Simulation summary

| formula | space group | method | formation energy from the elements [eV per atom] |
|---|---|---|---|
| InGaSb2 | R3m | MS-PBEl | -0.11 |
| tetragonal VZnAl2 | I-4m2 | WC | -0.19 |